Simulation summary

Sr2ZnBiP [#36] | r2SCAN+rVV10 | E_f: -0.96 eV per atom